Calculated properties

Y3GeO8H3 in P2_1/m, No. 11 | DFT (r2SCAN) | volume per atom: 10.7 Å^3/atom
AlMo2B2 in P4/mbm, No. 127 | DFT (r2SCAN) | average Bader volume per Mo atom: 14.5 Å3 | average Bader volume per Al atom: 4.6 Å3 | average Bader volume per B atom: 10.3 Å3
InHg2AgSe4 in I-42m, No. 121 | r²SCAN+rVV10 | modulus of rigidity: 12.1 GPa | Young's modulus E: 33.5 GPa | ν: 0.39 | density: 6.89 g/cm^3 | B: 51.1 GPa | universal elastic anisotropy index: 1.7
CuLa2SbS5 in Cmc2_1, No. 36 | DFT (r2SCAN) | distance between the nearest copper and sulfur atoms: 2.28 Å | distance between the nearest antimony and sulfur atoms: 2.58 Å | distance between the nearest lanthanum and sulfur atoms: 2.92 Å